First-principles data

Task: estimate the r2SCAN meta-GGA result for Cs4TlPu3O12 (#12).
Answer: nearest neighbours (Pu–O) 1.82 Å, nearest neighbours (Tl–O) 2.62 Å and nearest neighbours (Cs–O) 3.16 Å

Q: What does r2SCAN meta-GGA give for NbNiRh2 (#123)?
A: The reflectance (450 nm) is 64 %, the reflectance (550 nm) is 65 %, the reflectance (633 nm) is 65 % and the reflectance (650 nm) is 65 %.

Task: estimate the r2SCAN meta-GGA result for DyBi2O4Br (P4/mmm).
Answer: shear modulus 42.2 GPa, Young's modulus 107 GPa, Poisson ratio 0.26, density 8.65 g/cm³, hydrostatic bulk modulus 67.0 GPa and universal anisotropy index 1.5

Task: estimate the r2SCAN meta-GGA result for D03 Fe3Si.
Answer: states at the Fermi level 0.69 per eV per atom

Q: What does r2SCAN meta-GGA give for PdCuAg2 (F-43m)?
A: The nearest neighbours (Cu–Ag) is 2.71 Å, the nearest neighbours (Pd–Ag) is 2.71 Å and the nearest neighbours (Pd–Cu) is 2.71 Å.

Q: What does r2SCAN meta-GGA give for Y3Au2Al9 (#71)?
A: The states at the Fermi level is 0.24 per eV per atom.

Q: What does r2SCAN shifted to the HSE06 gap give for Tl2GaPaF8 (#119)?
A: The refractive index at long wavelengths is 1.77, the electronic permittivity is 3.12, the refractive index at 589 nm is 1.81, the birefringence at long wavelengths is 0.004, the birefringence at 589 nm is 0.005 and the Abbe number is 25.

Task: estimate the r2SCAN meta-GGA result for YAu2Zn3 (#191).
Answer: shear modulus 47.2 GPa, Young's modulus 124 GPa, Poisson ratio 0.32, density 10.5 g/cm³, hydrostatic bulk modulus 112 GPa and universal anisotropy index 0.08

Q: What does r2SCAN meta-GGA give for CaAg2GaF8 (P2/m)?
A: The elastic constant (C44) is 9.4 GPa, the elastic constant (C55) is 30.9 GPa, the elastic constant (C66) is 14.7 GPa, the elastic constant (C15) is -13.3 GPa, the elastic constant (C25) is 0.9 GPa and the elastic constant (C35) is 0.3 GPa.

Task: estimate the r2SCAN+U+rVV10 result for Na3VBr6 (C2).
Answer: Curie Weiss temperature 0.082 K

Q: What does r2SCAN+rVV10 give for Ba2TbInSe5 (#36) (remark: 4f levels left out)?
A: The energy above hull is 0.0 meV/atom and the density is 5.85 g/cm³.

Task: estimate the r2SCAN+U shifted to the HSE06 gap result for MnV2O6 (#15).
Answer: refractive index at long wavelengths 2.16, electronic permittivity 4.69, refractive index at 589 nm 2.33, birefringence at long wavelengths 0.199, birefringence at 589 nm 0.316 and onset of direct absorption at 1 per μm 2.73 eV

Q: What does r2SCAN meta-GGA give for ScPt2Zn2 (#11)?
A: The plasma frequency is 4.66 eV, the rms Fermi velocity is 5.85 ×10⁵ m/s, the resistivity times mean free path is 14.1 ×10⁻¹⁶ Ω m², the lowest plasma frequency is 3.84 eV, the highest plasma frequency is 5.48 eV and the resistivity times mean free path along best axis is 10.6 ×10⁻¹⁶ Ω m².

Q: What does r2SCAN+U give for Ca5CoO6 (#12)?
A: The Curie Weiss temperature is -0.54 K.

Task: estimate the r2SCAN meta-GGA result for MnRh2Te2Se2 (C2/m) (remark: metallic, and in good metals electrons carry most of the heat).
Answer: bulk over shear modulus 2.09, longitudinal sound speed 3.89 km/s, transverse sound speed 2.10 km/s, mean sound speed 2.35 km/s, Debye temperature 251 K and minimum lattice thermal conductivity 0.58 W/(m K)

Q: What does r2SCAN meta-GGA give for BaSrCu2Ge2 (#164)?
A: The formation energy is -0.43 eV/atom.